Calculated properties

formula & space group & method & remark & result \\
\hline
GeSe₄U & #10 & HSE06 & - & calculated minimum direct energy gap 0.91 eV; bandgap calculated with spin–orbit coupling (SOC) 0.58 eV; calculated lowest direct bandgap including spin-orbit interaction 0.72 eV \\
C₁₁H₁₆N₂O₄S & #4 & HSE06 & - & calculated minimum direct energy gap 3.66 eV; bandgap calculated with spin–orbit coupling (SOC) 3.66 eV \\
C₄H₈B₈N₂ & #15 & HSE06 & - & calculated minimum direct energy gap 5.80 eV; bandgap calculated with spin–orbit coupling (SOC) 5.65 eV \\
Pb4GeS5 & I4 & HSE06 & - & calculated minimum direct energy gap 0.98 eV; bandgap calculated with spin–orbit coupling (SOC) 0.57 eV; calculated lowest direct bandgap including spin-orbit interaction 0.57 eV \\
PaS₃Tl & #148 & HSE06 & - & calculated minimum direct energy gap 1.97 eV; bandgap calculated with spin–orbit coupling (SOC) 1.68 eV; calculated lowest direct bandgap including spin-orbit interaction 1.75 eV \\
CuF₆NiSr & #5 & HSE06 & - & calculated minimum direct energy gap 4.57 eV \\
C₁₅H₁₈O₂S & #4 & HSE06 & - & calculated minimum direct energy gap 4.32 eV; bandgap calculated with spin–orbit coupling (SOC) 4.25 eV \\
Cl₆LiNbRb & #163 & r2SCAN+rVV10 & - & calculated minimum direct energy gap 0.52 eV \\
Ag₃F₈Sb & #21 & r2SCAN+rVV10 & - & calculated minimum direct energy gap 1.58 eV; bandgap calculated with spin–orbit coupling (SOC) 1.53 eV \\
Cs3Tm3NpS8 & R-3m & HSE06 & 4f levels left out & calculated minimum direct energy gap 2.95 eV \\
Cs₂Li₂O₆Pu & #166 & HSE06 & - & calculated minimum direct energy gap 2.50 eV; bandgap calculated with spin–orbit coupling (SOC) 2.06 eV; calculated lowest direct bandgap including spin-orbit interaction 2.06 eV \\
F₁₂Ga₃K₂Na & #166 & HSE06 & - & calculated minimum direct energy gap 7.85 eV; bandgap calculated with spin–orbit coupling (SOC) 7.80 eV \\
Co₃F₄O₂ & #2 & HSE06 & - & calculated minimum direct energy gap 1.55 eV \\
FNO₃Xe & #14 & r2SCAN+rVV10 & - & calculated minimum direct energy gap 3.17 eV; bandgap calculated with spin–orbit coupling (SOC) 3.15 eV \\
CsAgPuCl5 & C2/c & HSE06 & - & calculated minimum direct energy gap 3.50 eV \\
HfO₅S & #15 & HSE06 & - & calculated minimum direct energy gap 6.35 eV; bandgap calculated with spin–orbit coupling (SOC) 6.32 eV; calculated lowest direct bandgap including spin-orbit interaction 6.33 eV \\